Calculated properties

[TPSS] CdHgSSe [P3m1, #156], -0.8% biaxial strain parallel to (0001): strain energy Es = 0.918 meV/atom, average in-plane stress (tensile positive) = -0.630 GPa